Computed values

Within HSE06 hybrid DFT, an O vacancy near the interface of amorphous Y2O3 on amorphous SiO2 (5.6 Å into the amorphous SiO2 from interface 1, at a site bonded to 2 Si) (remark: one site in one model; includes a wider rearrangement of the stack; an unsure charge correction; this method missed its lab check) is found to have a thermodynamic transition level ε(+2/0) relative to the valence band maximum of amorphous Y₂O₃ of 1.67 eV, a conduction band minimum of amorphous Y₂O₃ minus the (+2/0) charge transition level of 3.48 eV, a thermodynamic transition level ε(+2/0) relative to the valence band maximum of amorphous SiO₂ of 3.10 eV and a conduction band minimum of amorphous SiO₂ minus the (+2/0) charge transition level of 4.37 eV.